Computed values

Q: What does rVV10 give for Ag2CdP2S6 in C2/c?
A: The incompressibility is 39 GPa.

Task: estimate the DFT-PBEsol result for Ga3AlPN2As in Pm.
Answer: incompressibility 116 GPa

Q: What does DFT-PBEsol give for Sc4Pt2CuZn in R-3m?
A: The incompressibility is 122 GPa.

Q: What does MACE-MPA-0 (machine-learned potential) give for CrPt2Al in P4/mmm?
A: The incompressibility is 204 GPa.